* Co3NiCu3Zn (space group P-6m2, no. 187): PW91 D(E) averaged from about 0.2 eV below to about 0.2 eV above EF 0.813 states/eV per atom, near-EF spin polarization -53.38 %, maximum atom-resolved spin moment 1.526 μ_B